Q: What does vdW-DF-cx give for Bi2BrIMg2S4 in Cm, monoclinic?
A: The E_mix (ref. MgBiS2Br and MgBiS2I, both C2/m) is -2.874 meV/atom.